Simulation summary

crystal & symmetry & functional & result \\
\hline
Sc2Nb2O7 & Fd-3m & MACE-MPA-0 (machine-learned potential) & longitudinal wave velocity of the polycrystalline aggregate 7.427 km/s; isotropic aggregate VS 3.617 km/s; θD^el 536.1 K \\
tetragonal TaTi4W5 & P4/mmm, no. 123 & EAM (force field) & shear modulus (VRH average) 99.83 GPa; Hill-averaged Young's modulus 261.6 GPa; single-crystal elastic constant C11 326.8 GPa; single-crystal elastic constant C12 182.4 GPa; single-crystal elastic constant C13 180.9 GPa; single-crystal elastic constant C33 323.9 GPa \\